Computed values

PBEsol on r2SCAN geometries gives Au migration by the vacancy mechanism in Nb2N (P-31m) (on Nb's site, paired with a vacancy of Nb) (remark: not checked against measurements; activation energies built on it missed their lab check) an in-plane migration barrier, (001) plane of 3.48 eV, an upper bound on the barrier to 3D long-range migration, Em of 3.65 eV and a highest transition-state energy among the impurity hops, referenced to the ground-state impurity–vacancy complex of 0.81 eV. HSE06-D3(BJ)//r2SCAN+rVV10 predicts that the reaction H* + H* → H2(g) (recombinative desorption) at two neighbouring top atoms (Ga-H and Ga-H) on H-covered GaN(0001), with one Sc atom in the nearest like top site that isn't bonded to the site (H on three top atoms in four, 1.05 nm² cell) (remark: not checked against measurements; the initial surface has a lower form) has an energy change of reaction, final state = separated products of 1.59 eV and a ΔE(ads. products), pre-desorption reaction energy of 2.26 eV. HISS predicts that a native silicon interstitial complexed with a germanium substitutional in elemental silicon (net spin 0 μB at charge +2 and 1 μB at charge +1) (remark: one charge is never the lowest (negative U)) has a configuration coordinate displacement ΔQ for the +2/+1 transition of 3.23 amu^½ Å and a peak atomic displacement for the +2/+1 charge-state pair of 0.54 Å. r2SCAN on HSE06 geometries predicts that a beryllium substitutional in diamond (carbon) (charge 0, spin 1, about Cs symmetry, nucleus: C with 4 C at 1.54 Å, 4.45 Å from the atom with the most spin, mean of 2 alike) has an atomic spin population (Voronoi partitioning) of 0.019 electrons. PBEsol on r2SCAN+rVV10 geometries predicts that a short-circuited Rh(111)/Hf0.5Zr0.5O2(111)/Rh(111) capacitor with the film in the ferroelectric Pca2_1 phase (6 cation planes thick, ordered alloy, fcc Rh strained to fit the film, abrupt single-domain model, polarization counted from cubic fluorite, with 1 O removed for each outermost cation at its top interface, polarized toward the top interface) (remark: the same calculation in HSE06 missed its lab check) has an n-type Schottky barrier with polarisation pointing away from the interface of 1.65 eV, an electron barrier Φe at the interface with positive bound polarization charge of 1.17 eV, a p-type Schottky barrier with polarisation pointing away from the interface of 2.35 eV and a hole injection barrier at the electrode to which the polarization points of 2.83 eV. TASK gives a Ga vacancy near the interface of HfO2 on GaAs(110) (5.0 Å into the GaAs from interface 2, the lower (110) face of GaAs against HfO2, at a site bonded to 4 As) (remark: one site in one model; the same calculation in HSE06 missed its lab check) a thermodynamic charge-state transition energy (-2/-3) from the valence band top of GaAs of 0.65 eV. DFT-r2SCAN predicts that silicon incorporated on the yttrium sublattice complexed with nitrogen incorporated on the oxygen sublattice in cubic yttrium sesquioxide (charge +4, C1 symmetry, local vibrational mode: the 5th highest of 6) has a fraction of the mode's kinetic energy localized on the defect's N atom of 0.47, a fractional contribution to the kinetic energy of the mode from one oxygen atom located 1.46 Å from the defect nitrogen of 0.30, a fraction of the mode's kinetic energy localized on the defect's Si atom of 0.09, a fractional contribution to the kinetic energy of the mode from one oxygen atom located 1.48 Å from the defect nitrogen of 0.03, a fractional contribution to the kinetic energy of the mode from one oxygen atom located 1.63 Å from the defect silicon of 0.03 and an angle between ⟨100⟩ and the displacement of the defect N atom of 19 deg. harmonic transition-state theory on r2SCAN+rVV10//rev-vdW-DF2 gives TaCl5* dissociation into TaCl4* and Cl* on Si-terminated TaSi2(10-12) with 13.8 preadsorbed H atoms per nm² (1.53 nm² cell) (remark: the same calculation in rev-vdW-DF2 missed its lab check on clean surfaces' barriers; the surface itself rearranges; may be too fast, as any rise to the separated fragments isn't counted) a log10 of the rate constant of the forward reaction in s⁻¹ at 200 °C of 1.2, a log10 of the rate constant of the forward reaction in s⁻¹ at 300 °C of 3.1 and a log10 of the rate constant of the forward reaction in s⁻¹ at 400 °C of 4.4. DFT (LDA) gives (Nd, Al) co-substituted perovskite SrTiO3 (4 Nd on Sr sites and 4 Al on Ti sites per 8 formula units) (one quasi-random cell, stress-free, space group Cc, pseudocubic axes a ≤ b ≤ c) (remark: not checked against measurements) a lattice parameter a of 3.767 Å, a b of 3.795 Å, a cell parameter along the c axis of 3.795 Å, a V_cell/Z of 54.25 Å^3, a mean interoctahedral B–X–B bond angle of 165.2 deg and a max. cell-angle deviation from 90° of 0.4 deg. ωB97X-D3(BJ) gives gaseous Mo(C2Me2)(CO)5⁺ (doublet, cation of: (2-butyne)pentacarbonylmolybdenum) a length of the shortest bond between central Mo and ligand C of 2.077 Å, a max. central atom-ligand distance d(Mo-C) of 2.179 Å, a minimum C-Mo-C angle of 87 deg, a maximum C-Mo-C angle of 180 deg, a smallest C-Mo-C2Me2 angle of 90 degrees and a largest C-Mo-C2Me2 angle of 180 degrees. RPBE on r2SCAN geometries gives vacancy-assisted rhodium migration in cobalt disilicide (Fm-3m) (starting from Rh on Si's site and a vacancy of Si, whose lowest pair has Rh moved to Co's site, rich limits set by the pure elements or spontaneous vacancies, ignoring other compounds) (remark: the same calculation in r2SCAN missed its lab check; an upper bound; a lower path may be missing; diffusion in real samples may be far faster) an activation energy of diffusion with equilibrium vacancies, Co-rich of 2.60 eV and an activation energy of diffusion with equilibrium vacancies, Si-rich of 3.22 eV. DFT-HSE06 predicts that Al on Si's site next to B on Si's site in Si2N2O (Cmc21) (charge 0, spin 1, about C1 symmetry, nucleus: Al with 1 O at 1.70 Å and 3 N at 1.81 to 1.93 Å, part of the defect, 1.93 Å from the atom with the most spin) has a ²⁷Al quadrupolar coupling constant of 10.1 MHz, a ηQ of 0.04, an atomic spin population (Voronoi partitioning) of -0.001 electrons, a l = 0 projected spin population in the atom's PAW sphere of -0.003 electrons, an integrated p spin density inside the atomic PAW sphere of -0.006 electrons and an atomic d spin population ρd (PAW sphere) of 0.002 electrons. LDA on r2SCAN+rVV10 geometries gives a free-standing (-111) film of 6 cation layers cut from monoclinic (P21/c) ZrO2 (bare, doped with 1 N for O and 1 F for O per 44 Å² cell, dopants in the middle layers) (remark: not checked against measurements) a N solution energy with HF and NH3 as sources and H2O as sink of 1.563 eV per N and a magnitude of the doping-induced change in the vacuum-level step of 0.10 eV. DFT-PBEsol gives Nb/Pd(100) (single adatom) (remark: the adatom is metastable, as it's lower once it enters or rearranges the surface) a nearest-neighbour distance to Pd at the preferred adsorption site of 2.36 Å, an elevation above the unadsorbed surface's outermost atom at the energetically lowest site of 1.02 Å, a Bader charge at the preferred adsorption site of 1.23 e and an absolute Hirshfeld spin moment of the adatom at its most stable site of 0.00 Bohr magnetons. RPBE on r2SCAN geometries predicts that interstitial Au in MoP (P-6m2) (remark: not checked against measurements; it pushes an atom of P off its site) has a solution energy of Au relative to bulk Au of 6.89 eV. r2SCAN+rVV10 predicts that a single Mg adatom on TiN(111), with a full layer of NH in the places of the next N (remark: this method missed its lab check on barriers; an idealized termination) has an Ed (hopping, easiest direction) of 0.605 eV. transition-state theory on CCSD(T)//ωB97M-V predicts that the gas-phase reaction Y(OMe)3 + NH3 → Y(NH2)(OMe)2 + MeOH (remark: not checked against measurements; the saddle lies below the separated products; the reactants first form a complex; the barrier from the reactants' complex may be much higher) has a log10 of the rate per molecule in s⁻¹ at a co-reactant partial pressure of 100 Pa and 200 °C of -1.1, a log10 of the rate per molecule in s⁻¹ at a co-reactant partial pressure of 100 Pa and 300 °C of 0.5 and a log10 of the rate per molecule in s⁻¹ at a co-reactant partial pressure of 100 Pa and 400 °C of 1.6. r2SCAN+rVV10//rev-vdW-DF2 predicts that the reaction Al(CH3CH(CH2)CH3)(MeCp)* → Al(MeCp)* + CH3CH(CH2)CH3* on Al-terminated D023-ZrAl3(110) (remark: this method puts whole depositions too far uphill) has a reaction energy at infinite separation of the adsorbed species of -0.20 eV. PBEsol on HSE06 geometries predicts that rhenium incorporated on the gallium sublattice in gallium mononitride (charge +1, spin 1/2, about Cs symmetry, nucleus: Ga with 4 N at 1.92 to 2.00 Å, 3.1 Å from the atom with the most spin, mean of 4 alike) has a nuclear quadrupole coupling constant (NQCC) of gallium-69 of 19.5 MHz and an atomic spin population (Voronoi partitioning) of 0.013 electrons. LAK on r2SCAN geometries predicts that an O atom (bonded to 2 In and 1 Ga; 3.30 Å from the defect) at interstitial H (charge +1; as a hydroxyl; nearest metals Ga at 2.5 Å, In at 2.7 Å, In at 2.7 Å, Ga at 2.8 Å and In at 3.1 Å) in amorphous indium gallium oxide with an atomic In:Ga ratio of 1:1 (remark: such values missed their lab check; a learned potential made the glass) has a ¹⁷O C_Q of 5.01 MHz. ωB97M-V with measured sublimation enthalpies and rev-vdW-DF2's formation energy of the solid gives the reaction Cu(hfac)2(g) + 7/3 Al(CH3)3(g) → CuAl2(s) + 1/3 Al(hfac)(CH3)2(g) + CF2CCHCCF(g) + 19/3 CH3F(g) + 10/3 CO(g) + 2/3 HF(g) (hfac: hexafluoroacetylacetonate) (remark: this method missed its lab check) a reaction enthalpy at 298 K of 5.99 eV. DD-PBE0 on HSE06 geometries predicts that an oxygen vacancy defect complexed with niobium incorporated on the hafnium sublattice in baddeleyite-type hafnium(IV) oxide (charge 0, spin 1/2, on the O site with 4 Hf at a mean 2.20 Å, about C1 symmetry, nucleus: Hf with 6 O at 2.02 to 2.26 Å, 3.33 Å from the atom with the most spin) has an atomic spin population (Voronoi partitioning) of -0.003 electrons. DFT (LDA) gives a bilayer of ZrSSe (S-Zr-Se from the bottom) on SnSe2 sliding from AbC AcB to AbC BaC stacking (sites lettered from the bottom, anions in capitals, strained to a common lattice) (remark: not checked against measurements) an a of 3.713 Å, an electrostatic potential step change (top − bottom, in vacuum) of -18.1 mV, a switchable 2D polarization (half the absolute change in out-of-plane dipole moment per unit area) of 0.080 pC/m, a sliding energy barrier from AbC BaC stacking of 24.53 meV per unit cell, an area-normalized sliding barrier from AbC BaC stacking of 2.055 meV/Å² and a sliding energy barrier from AbC AcB stacking of 4.70 meV per unit cell. LAK on r2SCAN geometries predicts that a Ga atom (bonded to 5 O; 3.92 Å from the defect) (the lower in coupling of 2 such) at an O vacancy holding one H (charge +1; as H on metal; the missing O was bonded to 3 In and 1 Ga; nearest metals Ga at 1.9 Å, In at 2.1 Å, In at 2.3 Å, In at 2.7 Å and In at 3.6 Å) in amorphous indium gallium oxide with an atomic In:Ga ratio of 1:2 (remark: such values missed their lab check; a learned potential made the glass; the sign means little, as η is near 1) has a ⁷¹Ga quadrupolar coupling constant C_Q of -22.4 MHz. TASK gives an O vacancy near the interface of a-SiO2 on ML MoS2 (6.1 Å into the amorphous SiO2 from interface 1, at a site bonded to 2 Si) (remark: one site in one model; one charge is only metastable; the same calculation in HSE06 missed its lab check) a thermodynamic charge transition level ε(+1/0) relative to the valence band maximum of monolayer MoS2 of -0.08 eV. DFT-r2SCAN gives yttrium incorporated on the zirconium sublattice complexed with carbon incorporated on the oxygen sublattice in hafnium zirconate (Pc) (polar orthorhombic phase, Hf and Zr in alternate (001) planes, charge +2, at a 4-fold site of O, C1 symmetry, atom: the defect's C, with 2 O, 1 Hf and 2 Zr as neighbours) a largest wavenumber from the one-atom partial Hessian (rest of the lattice frozen) of 866 cm-1, a single-atom vibrational frequency along the axis of intermediate stiffness with all other atoms frozen of 824 cm-1 and a single-atom vibrational frequency in the softest direction with all other atoms frozen of 495 cm-1. DFT-r2SCAN gives an In atom (bonded to 6 O; 2.33 Å from the defect) at interstitial H (charge -1; as a hydroxyl; nearest metals In at 2.3 Å, Zn at 2.5 Å, In at 2.5 Å, In at 2.7 Å and Zn at 3.0 Å) in a-In–Ga–Zn–O with cation ratio In:Ga:Zn = 5:1:3 (remark: not checked against measurements; a learned potential made the glass; metals trap two of the electrons, and in HSE06 such forms are almost never as stable as charge +1; includes a lasting rearrangement of the glass; without the cell's charged background, about 0.2 eV higher per unit of positive charge; with the core hole its sign may differ) an initial-state contribution to the In 1s binding energy shift from the average over In atoms in the defect-free film of 0.17 eV and an initial-state contribution to the In 1s binding energy shift, referenced to the same atom with no defect present of 0.21 eV. optB88-vdW on rev-vdW-DF2 geometries gives an ordered monolayer of the carboxylic acid C5H10O2 (R-COOH → RCOO* + H*, R = butyl, H* on a surface anion) on bare α-Al2O3(1-102) (2.74 molecules per nm², 2 per cell) (remark: this kind of calculation missed its lab check; such changes were mostly too negative) a ΔΦ (vacuum level shift, no band bending) of -1.05 eV. DFT-HSE06 predicts that a Ga vacancy near the interface of pseudomorphic Al0.5Ga0.5N on GaN(0001) (3.6 Å into the GaN from interface 1, the Ga face, (0001), of GaN against Al0.5Ga0.5N, at a site bonded to 4 N) (remark: one site in one model; the defect moves or rebonds away from this site; this method missed its lab check) has an isotropic N-14 hyperfine coupling constant of the atom with the largest spin density, charge state +2 of 67.0 MHz. LAK with a full core hole on r2SCAN geometries gives an O atom (neighbours In at 2.04 Å (which has 5 O), Zn at 2.06 Å (5 O), Zn at 2.12 Å (4 O), In at 2.13 Å (5 O)) in amorphous indium zinc oxide with an atomic In:Zn ratio of 1:2 (defect-free, quenched sample 2, 1 eV broadening, energy scale calibrated to ZnO's measured peak) (remark: such values missed their lab check; a learned potential made the glass) an oxygen K-edge XAS onset (0.25 Mb cross-section threshold) of 531.72 eV, a centroid energy of the O K-edge absorption spectrum between 528 and 548 eV of 538.46 eV, an energy of the 1st of 5 peaks in the oxygen K-edge X-ray absorption spectrum of 533.4 eV, a photon energy of O K-edge absorption peak 2 of 5 of 535.2 eV, an energy position of peak 3 of 5 in the O K-edge absorption spectrum of 537.2 eV and a location of the 4th of 5 maxima in the O K-edge absorption cross-section of 542.7 eV. PBEsol + Kubo-Greenwood gives randomly placed Mo atoms on Ta sites in TaC (Fm-3m) (12.0 per 100 lattice sites, or 24% of the Ta sites, atoms at rest, averaged over directions) an electrical resistivity in the T → 0 limit of 68.0 uOhm cm and a specific residual resistivity of the defects ρ0/c of 5.7 μΩ cm per % of sites. LC-ωPBE-D3(BJ)/SMD//B3LYP-D4 predicts that the cleavage of the Ga–P bond by H3PO4 in water for the Ga(OH)2(H2O)-PH2 cluster model of GaP (4 further explicit waters, etchant at 1 mol/L, a path on which the metal first binds the new group) (remark: this method missed its lab check; the change with temperature is unreliable; the metal has fewer neighbors than in many solids, so may react far more easily than its film; the metal may hold too few waters; ωB97M-V's barriers on metals are below measured ones) has a log10(k_Eyring/s⁻¹) per bond at 80 °C with 1 mol/L etchant of 4.6 and a log10(k_Eyring/s⁻¹) per bond at 160 °C with 1 mol/L etchant of 6.1.